Calculated properties

Formula	Space group	Theory	Coefficient of direct absorption for 589 nm light [per μm]
AuCs2Cu2I6	C2/m, No. 12	r²SCAN+rVV10 shifted to the HSE06 gap	11